First-principles data

Sn$_{3}$SSe$_{5}$ [P3m1], Bi$_{Sn}$ (site 3 of 3), 1-in-12 replacement by PBE+D3(BJ) (remark: doubtful: the moment doesn't fit the electron count, so bands are partly filled on this k-mesh) -> total spin moment m$_{s}$ of the cell 0.555 μB, largest atomic spin magnetic moment 0.043 μB
ordered Sn$_{0.5}$Si$_{0.5}$O$_{2}$ [Cmmm], N$_{O}$ (4-fold site), 25% N-doped by PBEsol -> total spin moment m$_{s}$ of the cell 1 μB, largest atomic spin magnetic moment 0.582 μB
ordered GeS$_{0.5}$Se$_{1.5}$ [C2], Ga$_{Ge}$ (next to 2 S and 2 Se), 1-in-12 replacement by r²SCAN (remark: doubtful: the moment doesn't fit the electron count, so bands are partly filled on this k-mesh) -> total spin moment m$_{s}$ of the cell 0.788 μB, largest atomic spin magnetic moment 0.067 μB
diboron trioxide-I, neutral B$_{i}$, supercell size: 45 atoms by TPSS -> total spin moment m$_{s}$ of the cell 1 μB, largest atomic spin magnetic moment 0.258 μB
SnSi5C6 [P3m1], neutral Si vacancy (site 2 of 5), 36-atom cell by revPBE (remark: doubtful: the moment doesn't fit the electron count, so bands are partly filled on this k-mesh) -> total spin moment m$_{s}$ of the cell 0.703 μB, largest atomic spin magnetic moment 0.318 μB
ScAlO3 [R3c], Pb substituting for Al, 12.5% Pb by PBE -> total spin moment m$_{s}$ of the cell 0.999 μB, largest atomic spin magnetic moment 0.255 μB
SiC3 [R3m], neutral C vacancy (next to 3 C and 1 Si), under -0.75% of biaxial strain in the (0001) plane ({111} on the underlying cubic axes), 28-atom cell by PBEsol (remark: doubtful: the moment doesn't fit the electron count, so bands are partly filled on this k-mesh) -> total spin moment m$_{s}$ of the cell 0.679 μB, largest atomic spin magnetic moment 0.044 μB
wurtzite AlN [P63mc], neutral Al vacancy, 36-atom cell by LDA -> total spin moment m$_{s}$ of the cell 3 μB, largest atomic spin magnetic moment 0.663 μB